According to r2SCAN meta-GGA, ordered YAs0.25P0.75 (Cmmm) has a closest Y–P contact distance of 2.84 Å and a closest Y–As contact distance of 2.88 Å.
According to r2SCAN meta-GGA, AgCa2TeO6 (P1) has an elastic constant C45 of 5.6 GPa, an elastic constant C46 of 8.1 GPa and an elastic constant C56 of -1.7 GPa.
At the r2SCAN+U level, NpCdCsI6 (C2) shows a closest Cd–I contact distance of 3.02 Å, a closest Np–I contact distance of 3.14 Å and a closest Cs–I contact distance of 3.87 Å.
According to r2SCAN meta-GGA, Au3PtLa2 (Pmm2) has a La 5d orbital occupancy per atom of 2.1, a La 5d-band center vs. EF (occupied states) of -2.93 eV, a La 4f orbital occupancy per atom of 0.2, a La 4f-band center vs. EF (occupied states) of -2.47 eV, a Pt 5d orbital occupancy per atom of 9.1 and a Pt 5d-band center vs. EF (occupied states) of -2.92 eV.
According to r2SCAN meta-GGA, Sm2ThS5 (Pnma) has an EFG tensor eigenvalue Vzz for Th of 15.8 ×10²¹ V/m², a ηQ(Th) of 0.26, a Th quadrupolar coupling magnitude of 1189 MHz and a highest nuclear quadrupole resonance frequency of thorium of 352 MHz.
At the r2SCAN meta-GGA level, AuAgMg2Ba (I4mm) shows a small-sphere absorption in water over the 400–700 nm range of 27 μm²/μm³ and a small-sphere absorption in water over the 700–1350 nm range of 3.7 μm²/μm³.
At the r2SCAN+rVV10 level, TiCu3Te3Se (R3m) shows an intraband plasma frequency of 2.15 eV, a vF,rms of 2.05 ×10⁵ m/s, a bulk resistivity × electron mean free path of 23.8 ×10⁻¹⁶ Ω m², an ωp,min of 1.94 eV, a ħω_p (max) of 2.52 eV and a ρλ along the most favorable axis of 17.4 ×10⁻¹⁶ Ω m².
According to r2SCAN+rVV10, K2PbHgBr6 (R3) has an average Bader volume of K of 22.8 Å^3, an average Bader volume of Pb of 24.9 Å^3, an average Bader volume of Hg of 21.2 Å^3 and an average Bader volume of Br of 41.3 Å^3.
According to r2SCAN meta-GGA, NaRuO(AsO4) (C2/c) has a volume of 12 Å^3/atom.
At the r2SCAN meta-GGA level, Pt6RhFe2 (C2/m) shows a Js of 0.82 T and a spin polarisation at the Fermi level of -10 %.
According to r2SCAN+U+rVV10, Co2CsCl7 (P2_1/m) has a ΔHf of -1.1 eV/atom.
According to r2SCAN meta-GGA, Zn3Au2Pt (P4/mmm) has a mean imaginary dielectric constant ε₂ due to interband transitions at wavelengths of 800 to 2500 nm of 32.
At the r2SCAN+rVV10 shifted to the HSE06 gap level, TcRbCsI6 (P312) shows a long-wavelength refractive index of 2.04, an electronic part of the relative permittivity (εel) of 4.17, a refractive index at a wavelength of 589 nm of 2.45, a birefringence Δn at long wavelengths of 0.052, a birefringence (λ = 589 nm) of 0.331 and an E_onset (direct absorption, α = 1/μm) of 2.21 eV.
According to r2SCAN meta-GGA, Mo2RuS4 (P-1) has an n-type DOS effective mass of 0.89 m_0, an electron effective density of states (Nc) at 300 K of 2.1e+19 cm⁻³, an E_CB2 − E_CB1 of 0.49 eV, an effective mass of holes of 0.96 m_0, an effective hole mass for density of states calculations of 1.3 m_0 and a Nv at 300 K of 3.5e+19 cm⁻³.
At the r2SCAN meta-GGA level, GaNb2C (R3m) shows a small-sphere absorption in water over the 400–700 nm range of 12 μm²/μm³ and a small-sphere absorption in water over the 700–1350 nm range of 4.9 μm²/μm³.
At the r2SCAN meta-GGA level, MoW2NbB4 (Amm2) (remark: metallic, and in good metals electrons carry most of the heat) shows an electronic thermal conductivity κe at 300 K estimated using the Wiedemann-Franz law of 48 W/(m K), a bulk/shear modulus ratio of 1.56, a longitudinal sound velocity vL of 7.18 km/s, a transverse wave speed cT of 4.22 km/s, an average acoustic velocity of 4.68 km/s, a T_Debye of 635 K and a glass limit of κ_lat of 1.8 W/(m K).
At the r2SCAN+rVV10 level, Ge2BF7 (Pnma) shows an average Bader volume of Ge of 17.2 Å^3, an average Bader volume of B of 1.0 Å^3 and an average Bader volume of F of 14.1 Å^3.
According to r2SCAN meta-GGA, SrIn2Ga (Amm2) has a resistivity–mean free path product along the worst axis of 27.9 ×10⁻¹⁶ Ω m².
At the r2SCAN+rVV10 level, NpAg2Cs3Br9 (P-3m1) shows an abs(m_spin) on Np (SOC) of 2.91 Bohr magnetons.
According to r2SCAN meta-GGA, SrZr2N3 (Immm) has an interband imaginary permittivity ε″ at 0.5 eV of 4.2, an interband imaginary permittivity ε″ at 0.75 eV of 6.1, an interband imaginary permittivity ε″ at 1 eV of 6.1, an interband imaginary permittivity ε″ at 1.25 eV of 6.5, an interband imaginary permittivity ε″ at 1.5 eV of 7.2 and an interband imaginary permittivity ε″ at 2 eV of 3.5.
At the r2SCAN+U level, Cd2CoNpO6 (P21/c) shows a magnetic moment on the cobalt atom of 2.56 Bohr magnetons and a magnetic moment on the neptunium atom of 1.19 Bohr magnetons.
According to r2SCAN meta-GGA, BiGaNi2Zr2 (I-42d) has a ΔHf of -0.6 eV/atom.
At the r2SCAN meta-GGA level, Sc3Rh4Si4 (Immm) shows a volume of 16 Å^3/atom.
According to r2SCAN meta-GGA, Ir5Rh3 (Pmm2) has a G of 210 GPa, an E of 524 GPa, a lateral contraction ratio ν of 0.24, a density of 18.8 g/cc, an inverse volume compressibility of 342 GPa and a universal anisotropy index (5G_V/GR + KV/KR − 6) of 0.20.